- LaCuAl4Ge2 (#166): DFT (r2SCAN) average Bader volume of La 23.2 Å³, average Bader volume of Cu 29.6 Å³, average Bader volume of Al 9.5 Å³, average Bader volume of Ge 33.7 Å³
- Sr4HgF10 (#87): DFT (r2SCAN) average Bader volume of Sr 16.3 Å³, average Bader volume of Hg 17.9 Å³, average Bader volume of F 15.1 Å³